Calculated properties

## CaZn5O6 [C222]
HSE results
calculated minimum direct band gap: 2.895 eV

## Zn6MgSe6Te [R3m]
GGA-PBEsol results
formation energy: -0.66 eV/atom